Compound, Symmetry, Theory, Energy relative to the I-4 structure [meV/atom]
CZTS, "Pmn21, no. 31", PBE+D3, 9.64
zinc thiogallate, "I-42m, no. 121", PET-OMAD-S+D3(BJ) (machine-learned potential), 4.47